Sc3OsO (space group Cmcm)
functional: r2SCAN meta-GGA
bulk elastic modulus: 136 GPa

rhombohedral lutetium tungsten oxide (Lu6WO12) (space group R-3)
functional: r²SCAN+rVV10
bulk elastic modulus: 170 GPa

V2Sb (space group P4/nmm)
functional: r2SCAN meta-GGA
bulk elastic modulus: 53 GPa

ThTc2Si2 (space group I4/mmm)
functional: r2SCAN meta-GGA
bulk elastic modulus: 157 GPa

orthorhombic magnesium iridium silicide (MgIrSi) (space group Pnma)
functional: r2SCAN meta-GGA
bulk elastic modulus: 160 GPa

monoclinic magnesium mercury zinc selenide (Mg2HgZn2Se5) (space group Cm)
functional: r²SCAN+rVV10
bulk elastic modulus: 57 GPa

tetragonal potassium magnesium tin telluride (K2MgSnTe4) (space group I-42m)
functional: r2SCAN meta-GGA
bulk elastic modulus: 19 GPa

tetragonal magnesium tantalum nitride (MgTaN2) (space group I41/amd)
functional: r2SCAN meta-GGA
bulk elastic modulus: 263 GPa